At the DFT (LDA) level, a neutral vacant Ti site (Va_Ti) (site 2 of 2) in Ti4BiN2S in P-6m2, hexagonal (32-atom cell, from the pure elements) (remark: doubtful: it includes the strain energy of another functional's geometry) shows a formation energy E_f of 2.4 eV.
According to DFT-r2SCAN, a neutral vacant Hf site (Va_Hf) (site 3 of 3) in Hf5Te8 in C2/m, monoclinic (26-atom cell, Hf-rich) has a formation energy E_f of 1.5 eV.
According to PET-MAD-S 1.6 (machine-learned potential), a neutral Si vacancy (next to 4 Si, 2 Ta, 1 Ti and 1 V) in TiTa2VSi8 in C2 (36-atom cell, from the pure elements) has a formation energy E_f of 0.6 eV.
At the MS1 level, a neutral Y interstitial (Y_i) in La5YAs6 in C2/m, monoclinic (36-atom cell, from the pure elements) (remark: doubtful: it includes the strain energy of another functional's geometry) shows a formation energy E_f of 2.4 eV.
According to DFT-PBEsol, a neutral vacant Ba site (Va_Ba) in Ba2PdAu3Ga4 in P-4m2, tetragonal (30-atom cell, from the pure elements) has a formation energy E_f of 3.4 eV.
At the DFT-r2SCAN level, a neutral Ru vacancy in MgRuIrSn in F-43m (32-atom cell, from the pure elements) shows a formation energy E_f of 0.1 eV.
According to DFT (LDA), a neutral vacant S site (Va_S) (site 2 of 4) in Ta2WVS8 in Imm2, orthorhombic (24-atom cell, from the pure elements) (remark: doubtful: it includes the strain energy of another functional's geometry) has a formation energy E_f of 3.6 eV.
According to r2SCAN+SOC, a neutral vacant Sc site (Va_Sc) in ScRhZn4 in F-43m, cubic (24-atom cell, from the pure elements) has a formation energy E_f of 4.2 eV.
At the DFT-PBEsol level, a neutral In-on-Ga antisite defect (In_Ga) (8-fold site) in SrIn4Ga3 in P4/mmm, tetragonal (32-atom cell, from the pure elements) shows a formation energy E_f of 0.2 eV.
According to DFT-HSE06, neutral C at an interstitial site (C_i) in Ti6GaSn2 in P31m, trigonal (27-atom cell, from the pure elements) (remark: doubtful: it includes the strain energy of another functional's geometry) has a formation energy E_f of -0.7 eV.
At the DFT-PBEsol level, neutral H at an interstitial site (H_i) in K2Na2SSe in P4mm, tetragonal (24-atom cell, from the pure elements) shows a formation energy E_f of 1.7 eV.
According to DFT-PBEsol, a neutral Sb vacancy (site 5 of 5) in InGa5AsSb5 in P3m1 (36-atom cell, from the pure elements) (remark: doubtful: this method may have relaxed the cell to another structure than the given one) has a formation energy E_f of 1.3 eV.
At the r2SCAN+SOC level, a neutral Cu-on-Ag antisite defect (Cu_Ag) (site 4 of 4) in Ag8Cu in P-3m1, trigonal (36-atom cell, Ag-rich) (remark: doubtful: it includes the strain energy of another functional's geometry) shows a formation energy E_f of 0.1 eV.
At the MACE-MPA-0 (machine-learned potential) level, a neutral Ni vacancy (site 2 of 5) in LaScNi10 in Pmmm (24-atom cell, from the pure elements) shows a formation energy E_f of 1.5 eV.
According to DFT-PBEsol, a neutral vacant Ta site (Va_Ta) (site 2 of 2) in Ta3Mo5 in P4/mmm, tetragonal (32-atom cell, Ta-rich) has a formation energy E_f of 4.9 eV.
At the MACE-MPA-0 (machine-learned potential) level, a neutral Ga vacancy (next to 3 As and 1 P) in Ga3Al3PAs5 in Pm (24-atom cell, from the pure elements) shows a formation energy E_f of 3.1 eV.